Calculated properties

crystal  system  functional  remark  ¹¹⁵In nuclear quadrupole coupling constant (C_Q) [MHz]  electric-field-gradient (EFG) asymmetry η
InGaZnO4 quenched into the amorphous state at 270 K ps⁻¹  In atom (bonded to 5 O at 2.09 to 2.19 Å), defect-free, quenched sample 5  r²SCAN  such values missed their lab check, which had only other elements; a learned potential made the glass; the sign means little, as η is near 1  -190  0.96